crystal & method & slope parameter S \\
\hline
Ti contact on Si(110) with 1 monolayers of BeTe in between & PBEsol line-up and work functions (HSE06 valence edge cancels) & 0.15 \\